Simulation summary

Compound  Case  Method  Remark  C_Q(¹⁷O) [MHz]
a-Ga-Zn-O (cation ratio Ga:Zn = 2:1)  O atom (bonded to 3 Ga at 1.86 to 2.02 Å), melt-quench model no. 2, without defects  HSE06 on r2SCAN geometries  such values missed their lab check; a learned potential made the glass  3.78
a-In-Ga-O (cation ratio In:Ga = 3:1)  O atom (bonded to 4 In; 3.56 Å from the defect) at interstitial H (charge -1; as a hydroxyl; nearest metals In at 2.7 Å, In at 2.7 Å, In at 2.7 Å, In at 2.8 Å and In at 2.9 Å)  HSE06 on r2SCAN geometries  such values missed their lab check; a learned potential made the glass; it may ionize in a larger cell; metals trap two of the electrons, and in HSE06 such forms are almost never as stable as charge +1  -1.58